r²SCAN run on tetragonal (P42/nmc) Hf0.75Zr0.25O2:Al with Al at a cation-site fraction of 6.25% and compensating V_O at an O-site fraction of 1.56%, fully relaxed, single Hf23Zr7Al2O63 SQS (remark: not checked against measurements; the tetragonal cell is distorted, and is tetragonal only on average) finished: computed electronic band gap (counting any defect levels) = 4.67 eV
B3LYP-D4/C-PCM run on aqueous cleavage of the Si-Si bond of SiHF-Si on an edge of a ten-atom silicon cage capped with H, as on a (100) face (a cluster model of silicon), by OH⁻ with N(CH3)4⁺, 3 extra explicit H2O, [preassociated etchant] = 1 M, associative mechanism (remark: this method missed its lab check; rough, as its top isn't a saddle) finished: ΔG at 25 °C from the lower to the upper of the two points defining the ωB97M-V barrier = 34.0 kJ mol⁻¹
r²SCAN run on TiAl3 (I4/mmm), W migration by the vacancy mechanism, starting from W on Al's site and a vacancy of Al, whose lowest pair has W moved to Ti's site (remark: this method missed its lab check; a lower, disordered structure isn't counted; an upper bound) finished: diffusion activation energy at constant vacancy concentration = 1.01 eV
RPBE on rescaled r2SCAN geometries run on nickel monosilicide (Pnma, #62), freestanding (001) thin film (t = 1.11 nm), 16 atomic planes, both sides ending in Si 0.59 Å above the adjacent Ni plane as cut, ordered Cl overlayer adsorbed on the upper side at 5.9 atoms nm⁻², current in the [100] direction at 300 K (remark: not checked against measurements) finished: ballistic conductance per unit width for a Fermi level shift of -0.2 eV = 5.55 G₀/nm, ballistic conductance per unit width for a Fermi level shift of -0.1 eV = 5.85 G₀/nm, ballistic conductance per unit width for a Fermi level shift of +0.1 eV = 6.54 G₀/nm, ballistic conductance per unit width for a Fermi level shift of +0.2 eV = 6.91 G₀/nm
rev-vdW-DF2 run on the reaction BH2OC(CF3)(CHC(CF3)(O))* → BHOC(CF3)(CHC(CF3)(O))* + H* on Ru(0001) (remark: this method missed its lab check; a lower, chelated state may have been missed; DFT didn't follow the whole path) finished: E_a from the adsorbed reactant = 0.08 eV
PBEsol ΔSCF on r2SCAN geometries run on cubic yttrium oxide, Si incorporated on the Y sublattice complexed with an O monovacancy, charge -3, on the Y site with 6 O at 2.25 to 2.33 Å, atom: O with 1 Si at 1.77 Å and 3 Y at 2.23 to 2.35 Å, 1.8 Å from the defect (remark: such values missed their lab check) finished: O 1s core-level binding energy shift from the defect-free crystal = -0.18 eV
PBEsol on rescaled r2SCAN geometries run on niobium phosphide (I41md, #109), freestanding (112) thin film (t = 0.66 nm), 6 atomic layers thick, different top and bottom surfaces, ordered adsorption of Cl (3.4 atoms/nm²) on the Nb-terminated top only, conduction along [1-10] at 300 K (remark: not checked against measurements; functionals differ widely on its moments) finished: ballistic conductance per unit width for a Fermi level shift of -0.2 eV = 1.40 G₀/nm, ballistic conductance per unit width for a Fermi level shift of -0.1 eV = 1.99 G₀/nm, ballistic conductance per unit width for a Fermi level shift of +0.1 eV = 3.83 G₀/nm, ballistic conductance per unit width for a Fermi level shift of +0.2 eV = 3.20 G₀/nm
optB88-vdW//rev-vdW-DF2 run on AlH(CH3)2 on iPr-amd-precovered Al/Ni-terminated NiAl(110) (1.2 iPr-amd/nm²), 1.64 nm² cell, iPr-amd: N,N'-diisopropylacetamidinate (remark: the same calculation in rev-vdW-DF2 missed its lab check on clean surfaces; the clean surface's cell may differ in width) finished: ΔE_ads relative to the clean surface (positive = weaker adsorption) = -0.04 eV
HSE run on aluminum nitride, Ga incorporated on the Al sublattice complexed with Ti incorporated on the Al sublattice, charge state 0, total spin 1/2, approximate point group C1 finished: spin population summed over all Al atoms = 0.04 electrons, spin population summed over all Ga atoms = 0.01 electrons, spin population summed over all N atoms = 0.08 electrons, spin population summed over all Ti atoms = 0.87 electrons
r2SCAN+rVV10//rev-vdW-DF2 run on dissociation of adsorbed CoH(PF3)4 into adsorbed Co(PF3)4 and H on Co(0001) (remark: the same calculation in rev-vdW-DF2 missed its lab check; it probably has a faster way to split) finished: E_a from the adsorbed reactant = 0.26 eV, apparent activation barrier, referenced to the gas-phase reactant = -0.50 eV
harmonic transition-state theory on rev-vdW-DF2 run on CH2CH* dissociation to CH2C* + H* on the RuAl(110) surface exposing both Al and Ru (remark: this method missed its lab check on barriers) finished: log10 k_fwd (s⁻¹) at 200 °C = 10.8, log10 k_fwd (s⁻¹) at 300 °C = 11.3, log10 k_fwd (s⁻¹) at 400 °C = 11.6, log10 of the site-normalized backward rate constant in s⁻¹ at unit coverages, 300 °C = 6.4
TASK run on an O vacancy near the interface of amorphous SiO2 on β-Ga2O3(-201), 3.0 Å into the amorphous SiO2 from interface 1, at a site bonded to 2 Si (remark: one site in one model; not converged with the cell's size; the same calculation in HSE06 missed its lab check) finished: effective correlation energy U_eff at charge state +1 = -2.78 eV
transition-state theory on HSE06-D3(BJ)//r2SCAN+rVV10 with a CCSD(T) cluster correction run on α-cristobalite SiO2(101) with 4.9 single silanols per nm², etch step (*O)2SiCl2 + Cl2(g) → (*O)SiCl3 + *OCl (Cl2 breaking the Si-O back bond; once the site has reacted with 1 HCl), 1.63 nm² cell (remark: r2SCAN+rVV10 missed its lab check on barriers; a lower path may exist) finished: log10 of the reaction rate per free site in s⁻¹ from the gas phase at 1 Torr and 25 °C = -51.2, log10 of the reaction rate per free site in s⁻¹ from the gas phase at 1 Torr and 250 °C = -28.5, log10 of the reaction rate per free site in s⁻¹ from the gas phase at 1 Torr and 600 °C = -16.3, log10(k/s⁻¹) for barrier crossing from the adsorbed state at 25 °C = -46.5, log10(k/s⁻¹) for barrier crossing from the adsorbed state at 250 °C = -21.6, log10(k/s⁻¹) for barrier crossing from the adsorbed state at 600 °C = -8.4
r²SCAN run on interstitial H in amorphous In-Mg-Zn oxide (In:Mg:Zn = 3:1:2), mean over sites (remark: a learned potential made the glass; not checked against measurements) finished: lowest single-step proton hopping barrier between O atoms, charge state +1 = 0.53 eV
r²SCAN run on amorphous InGaO_x (In/Ga = 2/1), O atom (bonded to 3 In and 1 Ga; 2.61 Å from the defect) at interstitial H (charge -1; as a hydroxyl; nearest metals Ga at 2.5 Å, In at 2.5 Å, In at 2.9 Å, In at 2.9 Å and Ga at 2.9 Å) (remark: such values missed their lab check; a learned potential made the glass; metals trap two of the electrons, and in HSE06 such forms are almost never as stable as charge +1; includes a lasting rearrangement of the glass) finished: ¹⁷O quadrupole coupling C_Q (eQV_zz/h) = -2.18 MHz, asymmetry η_Q of the quadrupole coupling tensor = 0.55
GGA-PBEsol run on hydroxylated hexagonal La2O3(0001) surface with 10.0 OH/nm², band of the O-H stretch of weakly hydrogen-bonded OH bonded to three La (one mode per cell) at the reacting site after the step O-H* + SiMe3(NMe2) → O-SiMe3* + HNMe2, supercell cross-section 1.2 nm² (remark: not checked against measurements; one of several forms of this termination; the product may have lower forms; rough, from few k-points) finished: IR intensity per cell summed over both in-plane directions = 25 km/mol
r2SCAN+rVV10 run on amorphous InGaZnO4 with 6.9 OH per nm², reaction O-Hf(NEtMe)3* + H2O → O-Hf(NEtMe)2(OH)* + HNEtMe (co-reactant's ligand exchange; following O-H* + Hf(NEtMe)4 → O-Hf(NEtMe)3* + HNEtMe; the grafted Hf is bonded to two O of the surface), 1.16 nm² cell (remark: one patch of a glass that a learned potential made; the reference surface relaxed to a lower form) finished: d_Hf-O (new bond, final state) = 1.96 Å
r2SCAN+rVV10 run on Cl-terminated m-HfO2(-111) (9.2 Cl nm⁻²), top Hf atom (originally bonded to 4 O and 3 Cl) carrying 4 CH3COO (the surface has 4 Cl fewer), 1.31 nm^2 surface supercell (remark: includes the strain of a crowded layer) finished: Hf Bader charge = 2.70 e, overall QTAIM (Bader) charge of the ligands = -2.79 e, displacement of the Hf atom away from the surface = 2.38 Å, d_min(Hf–surface) = 2.01 Å, remaining surface coordination of the Hf atom, ligands excluded = 2
ωB97M-V/C-PCM//B3LYP-D4 run on neutral In–Sb bond hydrolysis in In(OH)2(H2O)–SbH2 (InSb cluster model) in water, hydrolytic cleavage in neat water with 3 additional explicit waters (remark: this method missed its lab check; the change with temperature is unreliable; B3LYP-D4 and ωB97M-V disagree, so the saddle may be misplaced; the metal has fewer neighbors than in many solids, so may react far more easily than its film; the metal may hold too few waters; ωB97M-V's barriers on metals are below measured ones) finished: log10 k (Eyring, per bond, k in s⁻¹, 80 °C, pure water) = -4.7, log10 k (Eyring, per bond, k in s⁻¹, 160 °C, pure water) = -2.6
PW6B95-D3(BJ)//ωB97X-D3(BJ) run on gas-phase formation of TaH2I3 and HI from TaHI4 and H2 by protonolysis (remark: the same calculation in ωB97M-V missed its lab check on activation energies; the saddle lies below the separated products) finished: activation enthalpy at 298 K relative to the separated reactants on the singlet surface = 125.8 kJ mol⁻¹
transition-state theory with Eckart tunneling on CCSD(T)//ωB97X-D3(BJ) run on the gas-phase protolysis AlH(CH3)2 + CH3CH(CH3)OH → Al(CH3CH(CH3)O)(CH3)2 + H2 (remark: the same calculation in ωB97M-V missed its lab check on rates; overstated, as the saddle lies below the reactants) finished: log₁₀ of the rate coefficient in cm³ molecule⁻¹ s⁻¹ at 100 °C in the high-pressure limit = -11.0, log₁₀ of the rate coefficient in cm³ molecule⁻¹ s⁻¹ at 200 °C in the high-pressure limit = -11.9, log₁₀ of the rate coefficient in cm³ molecule⁻¹ s⁻¹ at 300 °C in the high-pressure limit = -12.5, log₁₀ of the rate coefficient in cm³ molecule⁻¹ s⁻¹ at 400 °C in the high-pressure limit = -12.9
LAK on r2SCAN geometries run on amorphous InZnO_x (In/Zn = 1/1), H atom (of a hydroxyl; nearest O at 0.987 and 1.81 Å; its O has In at 2.19 Å (which has 5 O), In at 2.27 Å (6 O), In at 2.29 Å (6 O)) at interstitial H (charge +1; as a hydroxyl; nearest metals In at 2.6 Å, In at 2.7 Å, In at 2.8 Å, Zn at 3.0 Å and In at 3.1 Å) (remark: such values missed their lab check, which had only other elements; a learned potential made the glass) finished: ²H QCC (C_Q) = 0.231 MHz, asymmetry η_Q of the quadrupole coupling tensor = 0.02
RPBE on r2SCAN+rVV10 geometries run on shorted thin-film capacitor of wurtzite-structured Ga0.67Sc0.33N(0001) with Al-terminated IrAl(001) as top and bottom electrodes, 8-cation-layer monodomain film, minority cations ordered in zigzag chains, sharp interfaces, CsCl-structure IrAl electrodes strained to the film lattice (remark: the same calculation in HSE06 missed its lab check) finished: n-type SBH (polarization away from the interface) = 0.56 eV, electron SBH at the interface on the head side of the polarization vector = 1.72 eV, hole Schottky barrier height with polarization pointing away from the interface = 2.64 eV, Φ_p (P pointing toward the interface) = 1.48 eV
DD-r2SCAN run on bixbyite indium oxide (Ia-3, #206), Ga incorporated on the In sublattice complexed with an In monovacancy, ground-state configuration in each charge state (remark: not checked against measurements) finished: trap level E_t − E_v (0/1-) = 2.60 eV, pressure coefficient of ε(0/-1) − E_V = -13 meV/GPa, pressure coefficient of the energy separation from the (0/-1) level up to the CBM = 49 meV/GPa
r²SCAN run on beryllium telluride (F-43m, #216), tensile loading in the [110] direction, uniaxial stress state finished: lateral strain ε_lat normal to the plane containing the load axis and [001] at 30% longitudinal tensile strain = -0.3 %, lateral strain ε_lat normal to the plane containing the load axis and [001] at 32.5% longitudinal tensile strain = -0.3 %
PBEsol ΔSCF on r2SCAN+rVV10 geometries run on zinc-blende ZnS(110) surface with one H2S for every top-layer Zn, a third of them dissociated into SH and H, C atom (in C2H6In; bonded to 3 H and In; one of 2 alike) of the adsorbed product of the step S-H* + InMe3 → S-InMe2* + CH4, adsorption density 0.82 nm⁻² (remark: its lab check passed, but had no case like this; the surface is metastable, as it has a lower form; the product may have lower forms) finished: C 1s core ionization energy (relative to the vacuum level of the surface with no adsorbate, calibrated using one experimental peak) = 288.59 eV
r2SCAN+rVV10 run on otherwise H-covered 2×1 surface of diamond(001), reaction C2H2(g) → C2H2* (addition to dangling bonds; one C atom bonds to the bare site) at a bare C atom, with an H-terminated C neighbour, 1.01 nm² supercell finished: d(C–C) at the TS (bond formed) = 2.39 Å, lower bound on the imaginary mode frequency at the first-order saddle point = 266 cm-1
DD-r2SCAN run on magnesium oxide, Mn incorporated on the Mg sublattice, total magnetic moment 4 μB for q = +1 and 5 μB for q = 0 (remark: such values missed their lab check) finished: emission FWHM at 0 K for electron capture in charge state +1 = 0.90 eV, PL FWHM (0 K, hole capture, initial charge 0) = 0.73 eV
LAK ΔSCF on r2SCAN geometries run on amorphous In-Ga-Zn-O (In:Ga:Zn = 1:2:1), O atom (neighbours Ga at 1.89 Å (which has 4 O), Ga at 1.92 Å (3 O), Ga at 1.98 Å (5 O); 2.08 Å from the defect) at an O vacancy with one H 2.4 Å away (charge -1; as H on metal; the missing O was bonded to 3 Ga; the metals nearest to the vacant site are Ga at 1.4 Å, Zn at 2.0 Å, Ga at 2.3 Å, Zn at 3.0 Å and Ga at 3.2 Å) (remark: not checked against measurements; a learned potential made the glass; metals trap two of the electrons, and in HSE06 such forms are almost never as stable as charge +1; without the cell's charged background, about 0.2 eV higher per unit of positive charge) finished: O 1s chemical shift in binding energy, referenced to the average of all O sites in the defect-free film = 0.31 eV
GGA-PBEsol run on 2×1-reconstructed (100) face of silicon with one hydrogen atom chemisorbed on every dimer atom, band of the antisymmetric C-H stretch of CH3 bonded to O (mixed with the symmetric C-H stretch of CH3 bonded to C; 2 modes per cell) at the reacting site after the step Si-H* + Hf(MeCp)2Me(OMe) → Si-Hf(MeCp)2(OMe)* + CH4, supercell cross-section 1.2 nm² (remark: not checked against measurements; the product may have lower forms) finished: IR intensity per cell from the dynamic dipole normal to the surface = 9.9 km/mol
HSE06 + transition-state theory with a kT/h prefactor run on an O vacancy near the interface of HfO2/SiO2 on Si(001), 0.3 Å into the Si from interface 1, the upper (001) face of Si against SiO2, total charge 0, reaction: Si-Si + H2O → Si-OH + H-Si (remark: one path at one site in one model; the molecule starts bonded to another atom; not checked against measurements) finished: base-10 logarithm of the zero-point-corrected forward rate in s⁻¹ at 125 °C = -27.0, base-10 logarithm of the zero-point-corrected forward rate in s⁻¹ at 400 °C = -10.4
LC-ωPBE-D3(BJ)/SMD//B3LYP-D4 run on Si–Ge bond oxidation by peracetic acid in water (Si(OH)2F–GeH3 cluster model of SiGe), reactants plus 3 explicit H2O, etchant conc. 1 M, multistep oxidative route (remark: this method missed its lab check; ωB97M-V's barriers for Ge and SiGe are far above those from measured etch rates) finished: Gibbs energy of activation at 25 °C taken as the largest increase from the reactants or any preceding minimum = 85.8 kJ mol⁻¹, log10 of the pseudo-first-order Eyring rate constant per bond in s⁻¹ at 25 °C and 1 mol/L etchant = -2.2